Computed values

AlCTi2 MAX phase was studied in r2SCAN, where its volume-normalised absorption cross-section of a small spherical particle in water over 400–700 nm equals 13 μm²/μm³ and its volume-normalised absorption cross-section of a small spherical particle in water over 700–1350 nm equals 6.4 μm²/μm³. Within r2SCAN, SrRuGe3 [I4mm] is found to have a volume-normalised absorption cross-section of a small spherical particle in water over 400–700 nm of 20 μm²/μm³ and a volume-normalised absorption cross-section of a small spherical particle in water over 700–1350 nm of 4.4 μm²/μm³. Ga2LaPd5Y [#123] was studied in r2SCAN, where its volume-normalised absorption cross-section of a small spherical particle in water over 400–700 nm equals 20 μm²/μm³ and its volume-normalised absorption cross-section of a small spherical particle in water over 700–1350 nm equals 6.2 μm²/μm³. Mg3Pd12W [#123] was studied in r2SCAN, where its volume-normalised absorption cross-section of a small spherical particle in water over 400–700 nm equals 13 μm²/μm³ and its volume-normalised absorption cross-section of a small spherical particle in water over 700–1350 nm equals 3.6 μm²/μm³. Within r2SCAN, YRhIn4Ga [P4/mmm] is found to have a volume-normalised absorption cross-section of a small spherical particle in water over 400–700 nm of 15 μm²/μm³ and a volume-normalised absorption cross-section of a small spherical particle in water over 700–1350 nm of 4.6 μm²/μm³. Within r2SCAN, FeCo7 [P4/mmm] is found to have a volume-normalised absorption cross-section of a small spherical particle in water over 400–700 nm of 15 μm²/μm³ and a volume-normalised absorption cross-section of a small spherical particle in water over 700–1350 nm of 4.3 μm²/μm³. Pd2PtSb [#216] was studied in r2SCAN, where its volume-normalised absorption cross-section of a small spherical particle in water over 400–700 nm equals 25 μm²/μm³ and its volume-normalised absorption cross-section of a small spherical particle in water over 700–1350 nm equals 5.4 μm²/μm³. CrNiPt2 [#139] was studied in r2SCAN, where its volume-normalised absorption cross-section of a small spherical particle in water over 400–700 nm equals 13 μm²/μm³ and its volume-normalised absorption cross-section of a small spherical particle in water over 700–1350 nm equals 3.9 μm²/μm³. Within r2SCAN, AuPt4Sb3Sr2 [#115] is found to have a volume-normalised absorption cross-section of a small spherical particle in water over 400–700 nm of 22 μm²/μm³ and a volume-normalised absorption cross-section of a small spherical particle in water over 700–1350 nm of 8.0 μm²/μm³. ScSn2 [#141] was studied in r2SCAN, where its volume-normalised absorption cross-section of a small spherical particle in water over 400–700 nm equals 13 μm²/μm³ and its volume-normalised absorption cross-section of a small spherical particle in water over 700–1350 nm equals 4.4 μm²/μm³. Al11Mg [#191] was studied in r2SCAN, where its volume-normalised absorption cross-section of a small spherical particle in water over 400–700 nm equals 2.2 μm²/μm³ and its volume-normalised absorption cross-section of a small spherical particle in water over 700–1350 nm equals 0.59 μm²/μm³. Within r2SCAN, Ca3AgZn3 [C2/m] is found to have a volume-normalised absorption cross-section of a small spherical particle in water over 400–700 nm of 34 μm²/μm³ and a volume-normalised absorption cross-section of a small spherical particle in water over 700–1350 nm of 3.7 μm²/μm³.